When glassy Ta0.59Ga0.29Hf0.12Ox is calculated with r2SCAN with HSE06's shift (remark: a learned potential made the glass), the calculated optical band gap Eg from the Tauc plot is 4.790 eV and the n(633 nm) is 2.016.

When glassy Se0.56Ge0.44 is calculated with r2SCAN with HSE06's shift (remark: a learned potential made the glass; this method failed a lab check: Tauc gap, between like materials), the calculated optical band gap Eg from the Tauc plot is 1.139 eV.

When glassy Al0.64Hf0.36Ox is calculated with r2SCAN with HSE06's shift (remark: a learned potential made the glass), the calculated optical band gap Eg from the Tauc plot is 5.910 eV and the n(633 nm) is 1.853.

We ran r2SCAN with HSE06's shift on amorphous Si52Ti25B14Ge9 oxide (remark: a learned potential made the glass) and found that its calculated optical band gap Eg from the Tauc plot is 4.822 eV and its n(633 nm) is 1.652.

When amorphous Sb50Ge13Te20Se17 is calculated with r2SCAN with HSE06's shift (remark: a learned potential made the glass; this method failed a lab check: Tauc gap, between like materials), the calculated optical band gap Eg from the Tauc plot is 0.225 eV.

We ran r2SCAN with HSE06's shift on amorphous Si82Al18 oxide (remark: a learned potential made the glass) and found that its calculated optical band gap Eg from the Tauc plot is 7.107 eV and its n(633 nm) is 1.476.

When glassy Hf0.58Al0.16La0.13Ti0.13Ox is calculated with r2SCAN with HSE06's shift (remark: a learned potential made the glass), the calculated optical band gap Eg from the Tauc plot is 4.368 eV and the n(633 nm) is 2.060.

We ran r2SCAN with HSE06's shift on glassy hafnium aluminum oxynitride (Hf0.52Al0.48O0.773N0.658) (remark: a learned potential made the glass) and found that its calculated optical band gap Eg from the Tauc plot is 3.659 eV and its n(633 nm) is 2.229.

We ran r2SCAN with HSE06's shift on glassy Sb0.4Te0.26Ga0.24Se0.1 (remark: a learned potential made the glass; this method failed a lab check: Tauc gap, between like materials) and found that its calculated optical band gap Eg from the Tauc plot is 0.652 eV.

When amorphous Ge37S38Te25 is calculated with r2SCAN with HSE06's shift (remark: a learned potential made the glass; this method failed a lab check: Tauc gap, between like materials), the calculated optical band gap Eg from the Tauc plot is 0.845 eV.

When glassy La0.45Hf0.27Si0.2Al0.08Ox is calculated with r2SCAN with HSE06's shift (remark: a learned potential made the glass), the calculated optical band gap Eg from the Tauc plot is 5.796 eV and the n(633 nm) is 1.922.

When amorphous Hf55Zr20Ti15Al10 oxide is calculated with r2SCAN with HSE06's shift (remark: a learned potential made the glass), the calculated optical band gap Eg from the Tauc plot is 4.545 eV and the n(633 nm) is 2.118.